Within SevenNet-0 (machine-learned potential), hafnium replacing molybdenum (site 3 of 5) in tetragonal intermetallic TaWMo14 (P4/mmm) (1 in 28) is found to have an energy of substitution of -0.3 eV. As substituting for Se (site 3 of 4) in RbSb2Se4 (P-1) (1 in 24) was studied in DFT-r2SCAN, where its energy of substitution equals 1.7 eV. Within SevenNet-l3i5 (machine-learned potential), bismuth replacing tin in trigonal intermetallic LaRhSn (P31m) (1 in 9) is found to have an energy of substitution of 0.2 eV. Within DFT-PBEsol, tin replacing germanium in orthorhombic Ag2CdGeS4 (Pna2_1) (1 in 4) is found to have an energy of substitution of 0.0 eV. Calcium replacing strontium in rhombohedral intermetallic Ba3SrPt (R-3m) (1 in 7) was studied in DFT-r2SCAN (remark: doubtful: it includes the strain energy of another functional's geometry), where its energy of substitution equals 0.0 eV. B substituting for O in Y2Sc6O (Fm-3m) (1 in 4) was studied in DFT-PBEsol, where its energy of substitution equals 5.4 eV. Boron replacing silicon in trigonal magnesium orthosilicate (P-3m1) (1 in 6) was studied in PET-OMat-S (machine-learned potential), where its energy of substitution equals 3.3 eV. Indium replacing yttrium (site 3 of 3) in monoclinic Y5ScN6 (yttrium scandium nitride) (C2/m) (1 in 15) was studied in DFT-HSE06 (remark: doubtful: it includes the strain energy of another functional's geometry), where its energy of substitution equals 4.3 eV. Within DFT-PBEsol, iridium replacing cobalt in tetragonal intermetallic UCoGa5 (P4/mmm) (1 in 4) is found to have an energy of substitution of -0.6 eV. Within BLYP, palladium replacing tin in tetragonal Sn2TiO4 (tin titanium oxide) (P4_2/mbc) (1 in 8) (remark: doubtful: it includes the strain energy of another functional's geometry) is found to have an energy of substitution of 2.7 eV. Beryllium replacing germanium in chalcopyrite-type zinc germanium phosphide (1 in 10) was studied in MACE-MPA-0 (machine-learned potential), where its energy of substitution equals -0.3 eV. Hafnium replacing barium in tetragonal intermetallic BaAuZn2Ga (I4mm) (1 in 5) was studied in DFT-r2SCAN, where its energy of substitution equals 1.9 eV. Within DFT-PBEsol, nickel replacing palladium (site 3 of 3) in tetragonal intermetallic Ti4Pd5Zn (P4/mmm) (1 in 20) is found to have an energy of substitution of 0.6 eV. Within SevenNet-l3i5 (machine-learned potential), vanadium replacing cobalt in D019 MoCo3 (1 in 18) is found to have an energy of substitution of 0.2 eV. Within DFT-PBEsol, Ni substituting for Pd (site 3 of 3) in Sr2Pd4Sn3As (P-4m2) (1 in 16) is found to have an energy of substitution of 0.5 eV. Bi substituting for Sb (next to 4 In) in In5AlP3Sb3 (Cm) (1 in 9) was studied in DFT-HSE06 (remark: doubtful: it includes the strain energy of another functional's geometry), where its energy of substitution equals 0.5 eV. Hydrogen replacing oxygen (site 1 of 4) in orthorhombic La3GaO6 (lanthanum gallium oxide) (Cmc2_1) (1 in 24) was studied in DFT-HSE06, where its energy of substitution equals 5.4 eV. Tin replacing antimony in rhombohedral Ti6CSb (R-3) (1 in 4) was studied in r2SCAN+SOC, where its energy of substitution equals 0.4 eV. Within PET-OMat-S (machine-learned potential), tin replacing aluminum in hexagonal intermetallic Mg6ZnAl (P-6m2) (1 in 6) is found to have an energy of substitution of -0.4 eV. Within DFT (LDA), manganese replacing cobalt in orthorhombic CuCoGaO4 (copper cobalt gallium oxide) (Imma) (1 in 4) (remark: not the ground state; doubtful: it includes the strain energy of another functional's geometry) is found to have an energy of substitution of -1.6 eV. Nickel replacing aluminum in alpha-titanium aluminum carbide 312 (1 in 8) was studied in DFT-HSE06, where its energy of substitution equals 1.7 eV. Within DFT-r2SCAN, indium replacing zinc (next to 6 Pd and 8 Zn) in rhombohedral intermetallic Pd2Zn3 (R-3m) (1 in 21) is found to have an energy of substitution of 0.2 eV. Platinum replacing gold in tetragonal intermetallic Ba2Au (I4_1/amd) (1 in 8) was studied in DFT-HSE06, where its energy of substitution equals -0.7 eV. Within DFT-r2SCAN, Mo substituting for Ga in chalcopyrite CuGaTe2 (I-42d) (1 in 10) is found to have an energy of substitution of 2.4 eV. Iron replacing antimony in tetradymite-type Sb2SeTe2 (1 in 14) was studied in DFT-r2SCAN (remark: doubtful: it includes the strain energy of another functional's geometry), where its energy of substitution equals 0.4 eV. Within SevenNet-l3i5 (machine-learned potential), cadmium replacing silver (site 1 of 3) in rhombohedral intermetallic Ag5Cu4 (R3) (1 in 20) is found to have an energy of substitution of -0.1 eV. Within DFT (LDA), Sc substituting for Pu in PuRuB4 (Cmmm) (1 in 4) (remark: not the ground state; doubtful: it includes the strain energy of another functional's geometry) is found to have an energy of substitution of -0.5 eV. Tellurium replacing selenium in plumboselite (Pb3SeO5) (1 in 4) was studied in MS-PBEl (remark: doubtful: it includes the strain energy of another functional's geometry), where its energy of substitution equals -0.4 eV. Co substituting for Ir (site 2 of 4) in monoclinic BaIrO3 (C2/m) (1 in 6) was studied in DFT-r2SCAN, where its energy of substitution equals -1.6 eV. Mn substituting for Cu (site 1 of 2) in Cu2InAlS3Se (P1) (1 in 8) was studied in DFT-HSE06 (remark: doubtful: it includes the strain energy of another functional's geometry), where its energy of substitution equals 0.4 eV. Calcium replacing magnesium (next to 2 Bi and 10 Mg) in hexagonal intermetallic Mg14MnBi (P-6m2) (1 in 42) was studied in SevenNet-l3i5 (machine-learned potential), where its energy of substitution equals -0.4 eV. Tin replacing aluminum (next to 4 P) in monoclinic Ga3Al2P4Sb (Cm) (1 in 6) was studied in SCAN+rVV10 (remark: doubtful: it includes the strain energy of another functional's geometry), where its energy of substitution equals 2.4 eV.